[DFT (PBE)] Ir3Er2Si5 (space group #72): bulk modulus B = 168 GPa